Computed values

TeP2O6F2 (P-3), (0001) biaxial strain, ε = -1%
functional: HSE06+D3
calculated smallest direct gap: 5.224 eV
energy relative to the unstrained cell: 0.787 meV/atom
mean in-plane stress, positive in tension: -0.471 GPa

MgHg3ZnS5 (R3m)
functional: HSE06
calculated smallest direct gap: 1.075 eV
hole mass (harmonic mean over directions): 0.325 m_e

HgSb2S4 (C2/m)
functional: WC
calculated smallest direct gap: 1.301 eV

Al5Zn (P-6m2)
functional: PBEsol
remark: without LO-TO splitting
highest zone-center phonon: 293 cm⁻¹

Fe2Co4AlGaC2 (I4/mmm)
functional: mBEEF
remark: doubtful: it includes the strain energy of another functional's geometry
formation energy: -0.08 eV per atom

Ca4SnAs (P4/mmm)
functional: LDA
volume: 29.2 Å³ per atom

SnGe2Si3N8 (R-3m)
functional: LDA
elastic constant C13: 80.77 GPa
elastic constant C33: 584.0 GPa
elastic constant C44: 184.5 GPa
Poisson's ratio (Hill average): 0.186
Vickers hardness (empirical estimate): 30.37 GPa
longitudinal speed of sound in a polycrystal: 9.445 km/s

MgZn7O8 (P3m1), +3% biaxial strain in the (0001) plane
functional: HSE06
calculated smallest direct gap: 2.812 eV

Li2GeSe3 (Imm2)
functional: HSE06
calculated band gap: 1.52 eV

HfV3C4 (Pm-3m)
functional: PBEsol
density: 8.152 g/cm³
mean distance to the nearest neighbour: 2.130 Å
lattice constant a: 4.259 Å
mean distance from the Hf site to its 6 nearest neighbours: 2.130 Å

Ba2CuPdGe6 (Amm2)
functional: PBEsol
elastic Debye temperature: 297.8 K

Rb2SiF2Cl4 (C2/m)
functional: HSE06
formation energy: -2.19 eV per atom

Ta8SiGe3 (P422)
functional: HSE06
calculated band gap: 0.00 eV

Ba2OsBiO6 (R-3)
functional: vdW-DF2
remark: not the ground state
electron effective mass: 0.49 electron masses

ScCoPdIn (F-43m)
functional: HSE06
magnetic moment: 0.34 μB per atom

Ca5B3O9F (Cm), uniaxial [010] strain of +1.5%, laterally clamped
functional: r2SCAN
static dielectric constant: 10.7

Rb2KIrO6 (Fm-3m)
functional: HSE06
calculated band gap: 1.42 eV

CaCu2As2 (P-3m1)
functional: rev-vdW-DF2
density of states within about 0.2 eV of the Fermi level: 0.719 states/eV per atom

NaBiSn2O6 (R3)
functional: HSE06
remark: without LO-TO splitting
highest zone-center phonon: 752 cm⁻¹

Be3Cd2Zn2Te7 (R3m)
functional: PET-OMAD-S (machine-learned potential)
remark: without LO-TO splitting
highest zone-center phonon: 480 cm⁻¹

Mg4IrRhGe2 (P-6m2)
functional: MACE-MPA-0 (machine-learned potential)
formation energy: -0.46 eV per atom

Na3Cd2Cl7 (I4/mmm)
functional: r2SCAN
density: 2.777 g/cm³
mean distance to the nearest neighbour: 2.656 Å
lattice constant a: 5.201 Å
lattice constant c: 23.96 Å
mean distance from the Na site to its first shell of neighbours: 3.468 Å

InB3P2Sb2 (C2)
functional: r2SCAN
lattice constant a: 11.36 Å
lattice constant b: 5.247 Å
lattice constant c: 5.285 Å
density: 5.293 g/cm³
mean distance to the nearest neighbour: 2.137 Å
β of the conventional cell: 115.6 °

Nb2W2VC5 (P3m1)
functional: WC
remark: doubtful: it includes the strain energy of another functional's geometry
formation energy: -0.19 eV per atom

Zr3NiO (Cmcm), (010) biaxial strain, ε = +1.5%
functional: PET-OMAD-S (machine-learned potential)
remark: without LO-TO splitting
highest zone-center phonon: 467 cm⁻¹

TiNbNi (Ima2)
functional: HSE06
remark: doubtful: it includes the strain energy of another functional's geometry
formation energy: -0.18 eV per atom

KNaPb2Br6 (R3)
functional: r2SCAN
static dielectric constant: 18.5

LaLuV2O8 (I-4m2), (001) biaxial strain, ε = +0.5%
functional: r2SCAN
static dielectric constant: 12.8

Pb3MgS2Se2 (R3m)
functional: PET-OMat-S (machine-learned potential)
elastic constant C44: 35.94 GPa
Poisson's ratio (Hill average): 0.282
longitudinal speed of sound in a polycrystal: 3.477 km/s
transverse speed of sound in a polycrystal: 1.917 km/s
elastic Debye temperature: 214.3 K

CuZn2AlTe4 (I-42m)
functional: r2SCAN+D4
mean electronic relative permittivity: 8.208
long-wavelength refractive index (mean over directions): 2.865

LaGaF6 (R-3)
functional: HSE06
calculated band gap: 8.99 eV

ZrMn2Co2Cu (Imm2)
functional: LDA
remark: not the ground state
magnetic moment: 0.46 μB per atom